First-principles data

Mg₃Zn₁₂PdSe₁₆ (space group No. 121) / r2SCANh / formation enthalpy: -0.92 eV atom⁻¹
Pt3Au (space group R3m) / r2SCAN meta-GGA / formation enthalpy: 0.02 eV atom⁻¹
Ir₃PtSn₄ (space group No. 14) / r2SCAN meta-GGA / formation enthalpy: -0.35 eV atom⁻¹
Sc₂GeSe (space group No. 129) / r2SCAN meta-GGA / formation enthalpy: -1.36 eV atom⁻¹
Ba₂AgBiTe (space group No. 194) / r2SCAN+rVV10 / formation enthalpy: -1.32 eV atom⁻¹
NiBeZn (space group No. 107) / r2SCAN meta-GGA / formation enthalpy: -0.22 eV atom⁻¹
Zn₃Be₄O₇ (space group No. 36) / r2SCAN meta-GGA / formation enthalpy: -2.35 eV atom⁻¹
CuSn2S4 (space group P4332) / r2SCAN+rVV10 / formation enthalpy: -0.45 eV atom⁻¹
TlCdB₅O₁₀ (space group No. 14) / r2SCAN meta-GGA / formation enthalpy: -2.18 eV atom⁻¹
GdPS₄ (space group No. 142) / r2SCAN meta-GGA / formation enthalpy: -1.22 eV atom⁻¹
K₂Fe₂SnSi₅O₁₆ (space group No. 1) / r2SCAN+U / formation enthalpy: -2.58 eV atom⁻¹
K₂AuTaO₄ (space group No. 123) / r2SCAN meta-GGA / formation enthalpy: -2.19 eV atom⁻¹
Zr₁₅O₈ (space group No. 157) / r2SCAN meta-GGA / formation enthalpy: -2.00 eV atom⁻¹
YZrRe3Os (space group P-6m2) / r2SCAN meta-GGA / formation enthalpy: -0.34 eV atom⁻¹
HgZn₃Ga₄As₄Te₄ (space group No. 6) / r2SCAN+rVV10 / formation enthalpy: -0.40 eV atom⁻¹
Li₂Ni₂(SO₄)₃ (space group No. 15) / r2SCAN+U / formation enthalpy: -1.73 eV atom⁻¹
Ni₂RhO₆ (space group No. 136) / r2SCAN meta-GGA / formation enthalpy: -0.85 eV atom⁻¹
NiPt₃Zn₄ (space group No. 65) / r2SCAN meta-GGA / formation enthalpy: -0.53 eV atom⁻¹
Y₃Cu₅ (space group No. 62) / r2SCAN meta-GGA / formation enthalpy: -0.23 eV atom⁻¹
Ba₂Zr₆N₉ (space group No. 162) / GGA-PBEsol / formation enthalpy: -1.60 eV atom⁻¹
Ba₂Zn₃Ga₅ (space group No. 115) / r2SCAN+rVV10 / formation enthalpy: -0.41 eV atom⁻¹
Mn₂CrSbO₆ (space group No. 14) / r2SCAN+U / formation enthalpy: -2.00 eV atom⁻¹
chalcopyrite GaAlAs₂ (space group No. 122) / r2SCAN+rVV10 / formation enthalpy: -0.52 eV atom⁻¹
DyY₃S₆ (space group No. 11) / r2SCAN+rVV10 / formation enthalpy: -2.42 eV atom⁻¹
Ni3ZnB2 (space group C2/m) / r2SCAN meta-GGA / formation enthalpy: -0.29 eV atom⁻¹
RbCuZnS₂ (space group No. 119) / r2SCAN+rVV10 / formation enthalpy: -0.92 eV atom⁻¹
Cs₂NdDySe₂S₂ (space group No. 6) / r2SCAN+rVV10 / formation enthalpy: -2.09 eV atom⁻¹
NaCaSb (space group No. 216) / r2SCAN+rVV10 / formation enthalpy: -0.94 eV atom⁻¹
Sr2Au2O7 (space group Imma) / r2SCAN meta-GGA / formation enthalpy: -1.17 eV atom⁻¹
Hf₂Hg₂N (space group No. 164) / r2SCAN meta-GGA / formation enthalpy: -0.85 eV atom⁻¹
MgAl₂S₄ (space group No. 164) / HSE06+D3 / formation enthalpy: -1.35 eV atom⁻¹
Sr₂GaS₃ (space group No. 12) / r2SCAN+rVV10 / formation enthalpy: -1.85 eV atom⁻¹